DFT results

With r²SCAN+rVV10, we obtain for the magnesium beryllium hydride MgBe2H6 in Ibam (remark: the crystal is unstable) a decomposition energy per H2 released of 0.17 eV per molecule.
With r²SCAN, we obtain for BaMg2RhH8 in P42/mmc (remark: the crystal is unstable) a decomposition energy per H2 released of 0.20 eV per molecule.